Within r2SCAN, SrNiP in No. 194 (wavelength: 633, thickness: 10) is found to have a least plasma energy over polarisations of 0.81 eV, a reflectance at 633 nm of 50 %, a plasmonic quality −ε1/ε2 at 633 nm of 0.06, a lightness L* of 77, a redness a* of -10 and a yellowness b* of 19.

Within r2SCAN, Mg5Ga3 in No. 162 is found to have a density of 3.23 g/cm³, an energy above competing phases of 229 meV/atom, a cohesive energy of 2.06 eV/atom and a states at Fermi level of 0.38 per eV per atom.